Computed values

| crystal | case | method | remark | shortest distance from the molecule's Cl to the surface's W [Å] | shortest distance from the molecule's Mo to the surface's W [Å] | elevation of the precursor's Mo above the highest non-hydrogen atom of the undisturbed layer [Å] | sum of the Bader net atomic charges over the adsorbed molecule [e] |
|---|---|---|---|---|---|---|---|
| W (110), bare | MoCl5 adsorbed on a full inhibitor layer of iodoethane (bound by EtI → C2H4* + I* + ½ H2; 2.7 per nm²), less one molecule per cell,, 1.48 nm² cell | r2SCAN+rVV10 | the inhibitors move aside, over an unknown barrier; the reference layer relaxed to a lower form | 2.43 | 2.55 | 0.0 | -1.75 |